First-principles data

crystal	space group	expt.	theory	formation energy [eV/atom]
Al2(SeO4)3	Pbcn	Al2(SeO4)3 (phase not stated): formation enthalpy = -2561.7 kJ/mol, or -1.5618 eV/atom (single crystal, 298.15 K, solution calorimetry)	DFT (r2SCAN)	-1.40
Rh2IrPt6	P-1	-	DFT (r2SCAN)	0.01
Hf3Cu2Zn7	R-3m	-	DFT (r2SCAN)	-0.23
cubic Rh2CuGa	Fm-3m, #225	-	DFT (r2SCAN)	-0.41
monoclinic K2TlPaS4	P2/m, #10	-	r²SCAN+rVV10	-1.50
rhombohedral NiAu3As8	R-3, #148	-	DFT (r2SCAN)	-0.06
orthorhombic La2AuAlTe5	Cmc21, #36	-	r²SCAN+rVV10	-1.17
Fe2Pd3Au3	Pmmm	-	DFT (r2SCAN)	-0.09
monoclinic Ag6Au5Zn	C2/m, #12	-	DFT (r2SCAN)	-0.07
hexagonal Sc5Pd3	P63/mcm, #193	-	DFT (r2SCAN)	-0.69
orthorhombic FrAuPaTe3	Cmcm, #63	-	r²SCAN+rVV10	-0.97
PaPuMoO6	P-31c	-	DFT (r2SCAN)	-3.09